{"formula": "gas-phase dissociative ionization e⁻ + SiCl2(OMe) → SiCl(OMe) + Cl⁺ + 2 e⁻", "xc": "PBE0-D3(BJ)//ωB97X-D3(BJ)", "remark": "not checked against measurements", "0 K thermochemical threshold energy [eV]": 15.82}
{"formula": "gas-phase dissociative ionization e⁻ + InCl2(dmae) → InCl2⁺ + dmae + 2 e⁻", "case": "dmae: 2-dimethylaminoethoxo", "xc": "PBE0-D3(BJ)//ωB97X-D3(BJ)", "remark": "not checked against measurements", "0 K thermochemical threshold energy [eV]": 11.84}
{"formula": "fragmentation of a free TeF molecule into the Te⁻ anion and atomic fluorine upon electron capture", "xc": "ωB97M-V//ωB97X-D3(BJ)", "remark": "not checked against measurements", "0 K thermochemical threshold energy [eV]": 1.60}
{"formula": "gas-phase dissociative electron attachment e⁻ + HNsBu2 → CH3CHNHCH(CH3)CH2CH3⁻ + C2H5", "case": "parent molecule: di-sec-butylamine", "xc": "B2GP-PLYP-D3(BJ)//ωB97X-D3(BJ)", "remark": "not checked against measurements", "0 K thermochemical threshold energy [eV]": 3.64}
{"formula": "gas-phase dissociative ionization e⁻ + SiH2Ph → SiH2⁺ + Ph + 2 e⁻", "xc": "PBE0-D3(BJ)//ωB97X-D3(BJ)", "remark": "not checked against measurements", "0 K thermochemical threshold energy [eV]": 12.33}
{"formula": "gas-phase electron-impact dissociative ionization TaF4Cl + e⁻ → F⁺ + TaF3Cl + 2e⁻", "xc": "B2GP-PLYP-D3(BJ)//ωB97X-D3(BJ)", "remark": "not checked against measurements", "0 K thermochemical threshold energy [eV]": 23.29}
{"formula": "gas-phase dissociative ionization e⁻ + GaCl(NEtMe) → GaCl + NEtMe⁺ (rearranged) + 2 e⁻", "xc": "CCSD(T)//ωB97X-D3(BJ)", "remark": "not checked against measurements", "0 K thermochemical threshold energy [eV]": 6.11}
{"formula": "the gas-phase dissociative ionization e⁻ + GaH(OtBu) → Ga(OtBu)⁺ + H + 2 e⁻", "xc": "r2SCAN-D4//ωB97X-D3(BJ)", "remark": "not checked against measurements", "0 K thermochemical threshold energy [eV]": 9.73}
{"formula": "gas-phase dissociative ionization e⁻ + PhCHO → Ph + HCO⁺ + 2 e⁻", "case": "parent molecule: benzaldehyde", "xc": "r2SCAN-D4//ωB97X-D3(BJ)", "0 K thermochemical threshold energy [eV]": 12.43}
{"formula": "the gas-phase dissociative ionization e⁻ + GaMe2(NSi2H6) → GaMe2⁺ + NSi2H6 + 2 e⁻", "xc": "r2SCAN-D4//ωB97X-D3(BJ)", "remark": "not checked against measurements", "0 K thermochemical threshold energy [eV]": 10.05}
{"formula": "F⁻ + AlHF⁺ ion-pair channel of gas-phase AlHF2 under electron impact", "xc": "r2SCAN-D4//ωB97X-D3(BJ)", "remark": "not checked against measurements", "0 K thermochemical threshold energy [eV]": 11.24}
{"formula": "gas-phase dissociative ionization e⁻ + GaH3(py) → GaH3⁺ (as loosely held pieces) + pyridine + 2 e⁻", "case": "py: pyridine", "xc": "B2GP-PLYP-D3(BJ)//ωB97X-D3(BJ)", "remark": "not checked against measurements", "0 K thermochemical threshold energy [eV]": 11.13}
{"formula": "gas-phase ion-pair formation e⁻ + Al(iPr) → Al⁺ + iPr⁻ + e⁻", "xc": "B2GP-PLYP-D3(BJ)//ωB97X-D3(BJ)", "remark": "not checked against measurements", "0 K thermochemical threshold energy [eV]": 8.75}
{"formula": "gas-phase dissociative electron attachment e⁻ + Ir(acac)(C2H4) → Ir(C2H4)⁻ + acac", "case": "acac: acetylacetonato", "xc": "B2GP-PLYP-D3(BJ)//ωB97X-D3(BJ)", "remark": "not checked against measurements; a ground state's spin is unsure", "0 K thermochemical threshold energy [eV]": 3.34}
{"formula": "gas-phase dissociative ionization e⁻ + GeH2(NHMe2) → GeH(NHMe2) + H⁺ + 2 e⁻", "xc": "r2SCAN-D4//ωB97X-D3(BJ)", "remark": "not checked against measurements", "0 K thermochemical threshold energy [eV]": 16.56}
{"formula": "gas-phase dissociative electron attachment e⁻ + Mo(tBu)F5 → MoF5⁻ + tBu", "xc": "r2SCAN-D4//ωB97X-D3(BJ)", "remark": "not checked against measurements", "0 K thermochemical threshold energy [eV]": -1.79}
{"formula": "gas-phase dissociative ionization e⁻ + BH2(OEt) → BH2⁺ + OEt + 2 e⁻", "xc": "B2GP-PLYP-D3(BJ)//ωB97X-D3(BJ)", "remark": "not checked against measurements; a structure keeps a stray imaginary mode", "0 K thermochemical threshold energy [eV]": 14.16}
{"formula": "O⁻ + PH2⁺ ion-pair channel of gas-phase P(O)H2 under electron impact", "xc": "PBE0-D3(BJ)//ωB97X-D3(BJ)", "remark": "not checked against measurements", "0 K thermochemical threshold energy [eV]": 13.22}
{"formula": "gas-phase ion-pair formation e⁻ + Zn(iPr) → Zn⁺ + iPr⁻ + e⁻", "xc": "PBE0-D3(BJ)//ωB97X-D3(BJ)", "remark": "not checked against measurements", "0 K thermochemical threshold energy [eV]": 10.02}
{"formula": "gas-phase dissociative ionization e⁻ + PbMe → Pb + CH3⁺ + 2 e⁻", "xc": "PBE0-D3(BJ)//ωB97X-D3(BJ)", "remark": "not checked against measurements; an atom's spin-orbit lowering may be too small", "0 K thermochemical threshold energy [eV]": 11.58}
{"formula": "gas-phase dissociative electron attachment e⁻ + BiPh → Bi⁻ + Ph", "xc": "PBE0-D3(BJ)//ωB97X-D3(BJ)", "remark": "not checked against measurements", "0 K thermochemical threshold energy [eV]": 1.18}
{"formula": "ion-pair dissociation of gaseous Co(NO) into Co⁺ and NO⁻ by electron impact", "xc": "ωB97M-V//ωB97X-D3(BJ)", "remark": "not checked against measurements; a ground state's spin is unsure; spin-contaminated; lacks the spin-orbit correction", "0 K thermochemical threshold energy [eV]": 8.45}
{"formula": "gas-phase dissociative ionization e⁻ + InMePh → InMe⁺ + Ph + 2 e⁻", "xc": "ωB97M-V//ωB97X-D3(BJ)", "remark": "not checked against measurements", "0 K thermochemical threshold energy [eV]": 8.96}
{"formula": "gas-phase electron-impact dissociative ionization YCl2I + e⁻ → I⁺ + YCl2 + 2e⁻", "xc": "PBE0-D3(BJ)//ωB97X-D3(BJ)", "remark": "not checked against measurements; includes a large, rough spin-orbit shift", "0 K thermochemical threshold energy [eV]": 14.20}